Simulation summary

SrPd2As2 (No. 123)
functional: r2SCAN+rVV10
formation energy: -0.8 eV/atom

lead carbonate (PbCO3) (No. 160)
functional: DFT-PBEsol
formation energy: -1.4 eV/atom
experimental value: PbCO3 (orthorhombic, Pnma): formation enthalpy = -699.1 kJ/mol (298 K)

Zr2SnB2 (No. 187)
functional: DFT-r2SCAN
formation energy: -0.9 eV/atom

NaBaP (No. 189)
functional: r2SCAN+rVV10
formation energy: -1.0 eV/atom

KNa2As (No. 59)
functional: r2SCAN+rVV10
formation energy: -0.5 eV/atom

PdBe2Al (No. 225)
functional: DFT-r2SCAN
formation energy: -0.3 eV/atom

rocksalt magnesium sulphide
functional: DFT-r2SCAN
formation energy: -1.7 eV/atom
experimental value: formation enthalpy = -346 kJ/mol, or -1.793 eV/atom (298.15 K)

RbTeSe (Cm)
functional: r2SCAN+rVV10
formation energy: -0.7 eV/atom